{"formula": "In₂CoNiBi₂", "sg": "R3m", "case": "[0001] axis strained uniaxially by +1.5%", "xc": "PBEsol", "N(E) within ~0.2 eV of EF [states/eV per atom]": 0.706, "strain-induced change in total energy [meV/atom]": 0.572, "stress along the uniaxial loading direction (positive for tension) [GPa]": 0.558}
{"formula": "TaW₂", "sg": "Fmmm", "case": "[010] axis strained uniaxially by +1.5%", "xc": "r²SCAN", "N(E) within ~0.2 eV of EF [states/eV per atom]": 0.446, "mean magnitude of the group velocity on the Fermi surface [10⁵ m/s]": 7.512}
{"formula": "zinc-blende CdTe", "sg": "F-43m", "case": "at 4 GPa", "xc": "PBEsol", "remark": "doubtful", "static dielectric constant κ": 10.9, "lab value": "CdTe (zincblende, F-43m) at ambient pressure: static permittivity = 10.2 (300 K)"}
{"formula": "ordered Al₀.₅Ga₀.₅N", "sg": "R3m", "xc": "PBE", "computed bandgap [eV]": 2.52}
{"formula": "bcc zirconium", "xc": "optB88-vdW", "N(E) within ~0.2 eV of EF [states/eV per atom]": 1.585, "mean magnitude of the group velocity on the Fermi surface [10⁵ m/s]": 4.111}
{"formula": "AuIn₈Sb", "sg": "C222", "xc": "PBEsol", "lowest zone-center optical phonon frequency (negative if imaginary) [1/cm]": 25.22}
{"formula": "NbMoSe2Te2", "sg": "P-6m2", "case": "+1% biaxial strain in the (0001) plane", "xc": "optB88-vdW", "N(E) within ~0.2 eV of EF [states/eV per atom]": 0.658, "strain-induced change in total energy [meV/atom]": 2.364, "average in-plane normal stress (+ tensile, − compressive) [GPa]": 1.470}
{"formula": "Ge3Si3N8", "sg": "P-6", "case": "+1.5% biaxial strain in the (0001) plane", "xc": "PBE", "remark": "doubtful", "reciprocal of the direction-averaged inverse hole effective mass [m0]": 2.587}
{"formula": "NiCu₂Al₃", "sg": "P4/mmm", "xc": "PBEsol", "density [g cm⁻³]": 5.921, "average nearest-neighbour interatomic distance [Å]": 2.514, "unit-cell parameter a [Å]": 2.903, "c-axis lattice parameter [Å]": 8.876, "avg. NN distance at the Ni site (8 neighbors) [Å]": 2.478}
{"formula": "Cd₅ZnP₂BiAs", "sg": "Amm2", "case": "biaxially strained by -1.5% in the (001) plane", "xc": "PBEsol", "unit-cell parameter a [Å]": 6.611, "b lattice parameter [Å]": 8.468, "c-axis lattice parameter [Å]": 8.533, "density [g cm⁻³]": 6.767, "average nearest-neighbour interatomic distance [Å]": 2.516, "smallest first-neighbour distance of cadmium [Å]": 2.546}
{"formula": "rutile GeO2", "sg": "P42/mnm", "case": "+2% biaxial strain in the (001) plane, other dimensions held", "xc": "PBEsol", "remark": "doubtful", "strain-induced change in total energy [meV/atom]": 10.04}
{"formula": "NbSnS4", "sg": "P3m1", "xc": "r²SCAN", "N(E) within ~0.2 eV of EF [states/eV per atom]": 0.366}
{"formula": "RhCo", "sg": "R3̄m", "case": "[112̄0] axis strained uniaxially by +1%", "xc": "PBE", "N(E) within ~0.2 eV of EF [states/eV per atom]": 1.484, "mean magnitude of the group velocity on the Fermi surface [10⁵ m/s]": 3.445, "spin polarisation near the Fermi level [%]": -32.36, "largest on-site spin moment [μB]": 1.912, "strain-induced change in total energy [meV/atom]": 1.115, "stress along the uniaxial loading direction (positive for tension) [GPa]": 2.869}
{"formula": "Li₄CrVO₆", "sg": "C2/c", "xc": "r²SCAN", "magnetic moment per atom [μ_B/atom]": 0.25}
{"formula": "Sr2VPtO6", "sg": "P4/mmm", "xc": "PBE", "density [g cm⁻³]": 6.894, "average nearest-neighbour interatomic distance [Å]": 2.105, "unit-cell parameter a [Å]": 4.049, "c-axis lattice parameter [Å]": 7.600, "avg. NN distance at the V site (6 neighbors) [Å]": 1.954}
{"formula": "Mn4Co4Si3Ge", "sg": "Pm", "xc": "PBE", "largest on-site spin moment [μB]": 3.010}
{"formula": "YGa₃Al₄N₈", "sg": "Pm", "xc": "PBE", "electron effective mass [m0]": 0.25}
{"formula": "PtS", "sg": "P42/mmc", "case": "-2% biaxial strain in the (001) plane", "xc": "SevenNet-0 (machine-learned potential)", "lowest zone-center optical phonon frequency (negative if imaginary) [1/cm]": 67.77}
{"formula": "Ga₂BP₂Sb", "sg": "P3m1", "xc": "PBE", "bulk modulus [GPa]": 70}
{"formula": "GaB2N2P", "sg": "P3m1", "case": "at 15 GPa", "xc": "PET-OMat-S (machine-learned potential)", "mean atomic volume [Å^3/atom]": 9.2}
{"formula": "paraelectric lithium tantalate", "case": "ε_biax = +4.5% in the (0001) plane, all other strains zero", "xc": "TASK", "computed bandgap [eV]": 3.97, "lab value": "unstrained LiTaO3 (R3c): band gap = 4.7 eV"}
{"formula": "Ge4P2BrCl", "case": "sheet, +1.5% uniaxial strain in its plane, at right angles to a shortest lattice vector", "xc": "LDA", "remark": "doubtful", "electron effective mass [m0]": 0.54}
{"formula": "Mn₃FeSb₄", "sg": "P2/m", "xc": "SevenNet-l3i5 (machine-learned potential)", "Voigt–Reuss–Hill shear modulus [GPa]": 32.92, "aggregate Young's modulus Y (VRH) [GPa]": 79.58, "Poisson's ratio (Hill)": 0.209, "isotropic aggregate VP [km/s]": 3.432, "aggregate shear-wave velocity VS [km/s]": 2.082, "Debye characteristic temperature from elastic data [K]": 255.2}
{"formula": "GeSb2S4", "sg": "R3m", "xc": "LDA", "remark": "doubtful: it includes the strain energy of another functional's geometry", "total energy with respect to the I4̄m2 structure [meV/atom]": -50.10}
{"formula": "TiZrGe₂O₈", "sg": "I4̄m2", "case": "fixed HfZrGe₂O₈ cell", "xc": "PBEsol", "reciprocal of the direction-averaged inverse hole effective mass [m0]": 2.355}
{"formula": "4H-Ge", "sg": "P63/mmc", "xc": "optB88-vdW", "bulk modulus [GPa]": 57, "lab value": "Ge (diamond, Fd-3m): bulk modulus = 77.2 GPa (298 K)"}
{"formula": "TiMoSi4", "sg": "Amm2", "case": "+1.2% biaxial strain in the (100) plane", "xc": "PBEsol", "mean atomic volume [Å^3/atom]": 14.0}
{"formula": "TaMnB2", "sg": "Amm2", "case": "-0.75% biaxial strain in the (010) plane", "xc": "MACE-MPA-0 (machine-learned potential)", "mean atomic volume [Å^3/atom]": 9.7}
{"formula": "Na₂ScBiSb", "sg": "P4/nmm", "case": "biaxially strained by +2.4% in the (001) plane", "xc": "PBE", "N(E) within ~0.2 eV of EF [states/eV per atom]": 0.862}
{"formula": "LiCo6P4", "sg": "P-6m2", "case": "-2% biaxial strain in the (11-20) plane", "xc": "PBE", "remark": "doubtful", "strain-induced change in total energy [meV/atom]": 10.84}
{"formula": "ZrSiC2", "sg": "R3m", "case": "+3% biaxial strain in the (0001) plane", "xc": "PBE", "lowest zone-center optical phonon frequency (negative if imaginary) [1/cm]": 147.9}
{"formula": "wurtzite ZnSe", "sg": "P63mc", "xc": "PBE0", "computed bandgap [eV]": 2.70, "lab value": "band gap = 2.8 eV (wurtzite)"}